Computed values

PBE gives the (010) surface of NiAl3 in C2/m (8.3 Å film) (remark: doubtful: it includes the strain energy of another functional's geometry) a surface energy per unit area of 1.1 J/m². PBE predicts that a (010)-oriented PtNiGeSi surface in Pmc21 (6.0 Å film) has a surface energy per unit area of 1.7 J/m². PBE gives a (110)-oriented TiMo surface in C2/m (6.9 Å film) (remark: doubtful: it includes the strain energy of another functional's geometry) a surface energy per unit area of 2.3 J/m². SevenNet-l3i5 (machine-learned potential) predicts that a (110)-oriented zinc-blende indium(III) antimonide surface in F-43m (9.1 Å film) has a surface energy per unit area of 0.3 J/m². PET-OMAD-S (machine-learned potential) gives a (110)-oriented CsCl-type caesium auride surface in Pm-3m (15.5 Å film) a surface energy per unit area of 0.2 J/m². PET-MAD-S 1.6 (machine-learned potential) predicts that a (010)-oriented h-TiAl2 surface (6.0 Å film) has a surface energy per unit area of 1.7 J/m². PBEsol predicts that a (010)-oriented ScNbGa2Sb2 surface in Amm2 (5.9 Å film) has a surface energy per unit area of 1.2 J/m². r2SCAN predicts that a (110) slab of CaV2O6 (calcium metavanadate) in C2/m (6.9 Å film) (remark: doubtful: it includes the strain energy of another functional's geometry) has a surface energy per unit area of 0.5 J/m². LDA gives the (100) surface of In2Al3As5 in Imm2 (6.2 Å film) (remark: doubtful: it includes the strain energy of another functional's geometry) a surface energy per unit area of 0.8 J/m². SevenNet-l3i5 (machine-learned potential) gives a (001)-oriented B1 barium monoselenide surface (16.4 Å film) a surface energy per unit area of 0.3 J/m². PBE+D3(BJ) gives the (11-20) surface of GaAlNP in R3m (3.5 Å film) (remark: doubtful: it includes the strain energy of another functional's geometry) a surface energy per unit area of 0.8 J/m². PET-OMat-S (machine-learned potential) gives a (11-20)-oriented Cd2SeTe surface in R3m (6.7 Å film) a surface energy per unit area of 0.2 J/m². LDA gives a (11-20)-oriented Ca2Zn2S3Se surface in P3m1 (10.4 Å film) (remark: doubtful: it includes the strain energy of another functional's geometry) a surface energy per unit area of 0.5 J/m². PBE gives a (001)-oriented TiGeSi surface in C2/c (8.7 Å film) a surface energy per unit area of 1.7 J/m². MACE-MPA-0 (machine-learned potential) predicts that a (010)-oriented orthorhombic molybdenum hemicarbide surface (12.1 Å film) has a surface energy per unit area of 2.9 J/m². PBE gives a (010)-oriented Cd3ZnS2Se2 surface in Cm (6.3 Å film) a surface energy per unit area of 0.3 J/m². PBE gives a (110)-oriented thortveitite-type magnesium diarsenate surface in C2/m (10.2 Å film) (remark: doubtful: it includes the strain energy of another functional's geometry) a surface energy per unit area of 0.4 J/m². optB88-vdW predicts that a (10-10)-oriented NiAs-type PtSn surface in P63/mmc (10.7 Å film) (remark: doubtful: it includes the strain energy of another functional's geometry) has a surface energy per unit area of 1.1 J/m². PBE predicts that a (10-10)-oriented Sc2Al surface in P63/mmc (12.7 Å film) has a surface energy per unit area of 1.4 J/m². rev-vdW-DF2 predicts that a (010)-oriented GeSi2N4 surface in P21/m (4.4 Å film) (remark: doubtful: it includes the strain energy of another functional's geometry) has a surface energy per unit area of 2.8 J/m². PET-MAD-S 1.6 (machine-learned potential) predicts that a (010)-oriented SnGeTe2 surface in Cm (6.4 Å film) (remark: doubtful) has a surface energy per unit area of 0.4 J/m². rSCAN gives the (010) surface of Cd3ZnSe4 in Cm (6.3 Å film) (remark: doubtful: it includes the strain energy of another functional's geometry) a surface energy per unit area of 0.3 J/m². PET-MAD-S 1.6+D3(BJ) (machine-learned potential) predicts that a (11-20)-oriented In2AlAsSb2 surface in P3m1 (4.5 Å film) has a surface energy per unit area of 0.6 J/m². PET-OMat-S (machine-learned potential) predicts that a (111)-oriented VPt3 surface in Pm-3m (11.3 Å film) has a surface energy per unit area of 1.6 J/m².